Simulation summary

Formula & System & Method & Remark & Result \\
\hline
acid hydrolysis of the Si–C bond in the low-k organosilicate cluster model Si(OH)₃-CH₃ by aqueous H₃O⁺ & 6 additional explicit water molecules, 1 M etchant, dissociative pathway & r2SCAN-D4/SMD//B3LYP-D4 & this method missed its lab check; no saddle was found, so a constrained structure stands in for it; probably too high, as the hydronium must stay beside the bond & G_rel of TS3 (forming Si···O bond, 3 H transfers, zero at separated reactants, 25 °C) 129.6 kJ/mol \\
Si-O bond breaking in silicon oxynitride (modeled by the cluster Si(NH₂)(OH)₂-OSiH₃) by H2O with assistance from H₃PO₄ in aqueous solution & associative pathway, 3 additional explicit waters, etchant concentration 1 mol/L & r2SCAN-D4/SMD//B3LYP-D4 & this method missed its lab check; no saddle was found, so a constrained structure stands in for it & Gibbs energy of the third activated complex (breaking of the Si-O bond and transfer of H) minus that of the separated reactants at 25 °C 24.1 kJ/mol \\
attack of water that breaks the Si–Si bond of the SiGe cluster model Si(OH)₃-Si(SiH₃)(GeH₃)₂ in the aqueous phase & pure water, 3 explicit water molecules added, via the associative pathway & PBE0-D3(BJ)/SMD//B3LYP-D4 & this method missed its lab check; in ωB97M-V/SMD it lies below a neighboring minimum, so is no barrier from that side & free energy of the H-transfer transition state TS3 relative to the isolated reactants at 25 °C 37.8 kJ/mol \\
aqueous cleavage of the Ge-S bond of Ge(OH)3-SGeH3 (a cluster model of sulfur-passivated germanium) by HF & associative pathway, 3 additional explicit waters, etchant concentration 1 mol/L & ωB97M-V/C-PCM//B3LYP-D4 & this method missed its lab check; no saddle was found, so a constrained structure stands in for it & relative Gibbs energy of TS3 (Ge-S scission, 25 °C, separated reactants = 0) 52.7 kJ/mol \\
breaking of the Si-O bond in Si(C(CH₃)₃)(OH)₂-OSiH₃ by HF and H₃O⁺ in water (a low-k film or silane monolayer modelled as a cluster) & 3 more waters included explicitly, 1 mol dm⁻³ etchant with its components already associated, proceeds associatively & ωB97M-V/C-PCM//B3LYP-D4 & this method missed its lab check; in ωB97M-V/SMD it lies below a neighboring minimum, so is no barrier from that side & free energy of the H-transfer transition state TS3 relative to the isolated reactants at 25 °C 53.6 kJ/mol; Gibbs free energy change at 25 °C on going from the separated reactants to transition state 4 (breaking of the Si-O bond) 47.5 kJ/mol \\
aqueous cleavage of the Si-C bond of SiH-CH2 at a corner of the cage Si4(CH2)6, whose other corners bear H (a cluster model of SiC) by acid hydrolysis with H3O⁺ & 3 additional explicit water molecules, 1 M etchant, dissociative pathway & r2SCAN-D4/SMD//B3LYP-D4 & this method missed its lab check; no saddle was found, so a constrained structure stands in for it; in ωB97M-V/SMD it lies below a neighboring minimum, so is no barrier from that side; probably too high, as the hydronium must stay beside the bond & third transition-state free energy at 25 °C for silicon–oxygen bond formation with hydrogen transfer, referenced to infinitely separated reactants 170.8 kJ/mol \\
the aqueous cleavage of the Si-H bond of SiH(SiH3)F-H (a cluster model of silicon) by OH⁻ & 3 further explicit waters, etchant at 1 mol/L, associative path & PBE0-D3(BJ)/SMD//B3LYP-D4 & this method missed its lab check; in ωB97M-V/SMD it lies below a neighboring minimum, so is no barrier from that side & free energy of the H-transfer transition state TS3 relative to the isolated reactants at 25 °C 11.7 kJ/mol \\
breaking of the Si-O bond in a cluster model of SiO₂, SiF₃-OSiH₃, on reaction with HF in the aqueous phase & 1 extra explicit H2O, 1 M etchant, associative mechanism & r2SCAN-D4/SMD//B3LYP-D4 & this method missed its lab check; no saddle was found, so a constrained structure stands in for it & relative Gibbs energy of TS3 (Si-O scission, 25 °C, separated reactants = 0) 31.4 kJ/mol \\
the aqueous cleavage of the Si-Si bond of Si(OH)3-SiH2PH2 (a cluster model of phosphorus-doped silicon) by HF2⁻ & 3 further explicit waters, etchant at 1 mol/L, associative path & PBE0-D3(BJ)/SMD//B3LYP-D4 & this method missed its lab check; in ωB97M-V/SMD it lies below a neighboring minimum, so is no barrier from that side & free energy of the H-transfer transition state TS3 relative to the isolated reactants at 25 °C 28.6 kJ/mol \\
breaking of the Si-O bond in a cluster model of SiO₂, Si(OSiH₃)F₂-OSiH₃, on reaction with HF in the aqueous phase & associative pathway, 2 additional explicit waters, etchant concentration 1 mol/L & r2SCAN-D4/SMD//B3LYP-D4 & this method missed its lab check & relative Gibbs energy of TS3 (Si-O scission, 25 °C, separated reactants = 0) 36.5 kJ/mol; relative free energy of the product complex (PC) at 25 °C, with the sum of the isolated reactants set to zero 25.6 kJ/mol \\
the aqueous cleavage of the Si-H bond of Si(SiH3)2(OH)-H (a cluster model of silicon) by water (helped by NH3) & 3 further explicit waters, etchant at 1 mol/L, associative path & LC-ωPBE-D3(BJ)/SMD//B3LYP-D4 & this method missed its lab check; in ωB97M-V/SMD it lies below a neighboring minimum, so is no barrier from that side & free energy of the H-transfer transition state TS3 relative to the isolated reactants at 25 °C 61.7 kJ/mol \\
oxidative attack of Br₂ on the Al–N bond of the Al(OH)₂(H₂O)–NH₂ cluster model of AlN in water & explicit solvation by 3 extra waters, 1 molar etchant, oxidation in more than one elementary step & ωB97M-V/SMD//B3LYP-D4 & this method missed its lab check; a structure keeps a stray imaginary mode; includes the metal's uptake of water; the metal may hold too few waters & relative Gibbs energy of TS3 (Al-N scission, 25 °C, separated reactants = 0) 29.2 kJ/mol \\
attack of aqueous OH⁻ on the SiGe cluster model SiF₃-Si(SiH₃)(GeH₃)₂ with cleavage of the Si–Si bond & associative pathway, 3 additional explicit waters, etchant concentration 1 mol/L & ωB97M-V/C-PCM//B3LYP-D4 & this method missed its lab check; in ωB97M-V/SMD it lies below a neighboring minimum, so is no barrier from that side & free energy of the H-transfer transition state TS3 relative to the isolated reactants at 25 °C -48.7 kJ/mol \\
aqueous Ge(OGeH₃)₂(OH)-OGeH₃ + F⁻ reaction (Ge–O cleavage, GeO₂ cluster model) & associative pathway, 3 additional explicit waters, etchant concentration 1 mol/L & r2SCAN-D4/SMD//B3LYP-D4 & this method missed its lab check; in ωB97M-V/SMD it lies below a neighboring minimum, so is no barrier from that side & relative Gibbs energy of TS3 (Ge-O scission, 25 °C, separated reactants = 0) 58.4 kJ/mol \\
the aqueous cleavage of the Si-Si bond of Si(OH)3-SiH2CH3 (a cluster model of carbon-doped silicon) by F⁻ & 3 further explicit waters, etchant at 1 mol/L, associative path & r2SCAN-D4/SMD//B3LYP-D4 & this method missed its lab check; in ωB97M-V/SMD it lies below a neighboring minimum, so is no barrier from that side & free energy of the H-transfer transition state TS3 relative to the isolated reactants at 25 °C 31.2 kJ/mol \\
breaking of the Ge-O bond in a cluster model of GeO₂, Ge(OH)₃-OGe(OH)₃, on reaction with HF in the aqueous phase & associative pathway, 2 additional explicit waters, etchant concentration 1 mol/L & r2SCAN-D4/SMD//B3LYP-D4 & this method missed its lab check; the vibrations don't confirm a saddle & relative Gibbs energy of TS3 (Ge-O scission, 25 °C, separated reactants = 0) 15.7 kJ/mol \\